DFT results

transition-state theory on optB88-vdW//r2SCAN+rVV10 (no better than guessing on published processes) gives the initial uptake of bis(tert-butylimido)bis(dimethylamido)molybdenum with no inhibitor on native molybdenum oxide, modeled as amorphous MoO$_3$ with 4.1 OH groups per nm², compared with amorphous SiO$_2$ with 4.1 OH groups per nm² (precursor at 10 Pa) (remark: r2SCAN+rVV10 missed its lab check on sticking probabilities; first steps on ideal surfaces, not a film's selectivity; one patch of a glass that a learned potential made; the slab has a lower form; this approach missed its lab check on selectivity; uptake on SiO2 may be too high; uptake on oxidised Mo may be too high) a log10 of the uptake rate on oxidised Mo over that on SiO2 (150 °C) of 0.0, a log10 of the uptake rate on oxidised Mo over that on SiO2 (250 °C) of 0.0 and a log10 of the uptake rate on oxidised Mo over that on SiO2 (350 °C) of 0.0.